{"compound": "cubic MgO (magnesium oxide)", "space_group": "No. 225", "system": "Ge(Mg) defect, in the q = 0 charge state", "method": "r2SCAN", "remark": "such values missed their lab check, which had only other elements; the frozen core may make Mg's shifts 10 to 20% too large", "initial-state Mg 2p binding-energy shift from the perfect crystal (mean over 9 atoms 3.0 Å from the defect's centre) [eV]": 0.10, "initial-state Mg 2p binding-energy shift from the perfect crystal (mean over 3 atoms 4.2 Å from the defect's centre) [eV]": -0.14, "initial-state Mg 2p binding-energy shift from the perfect crystal (mean over 3 atoms 4.3 Å from the defect's centre) [eV]": -0.15}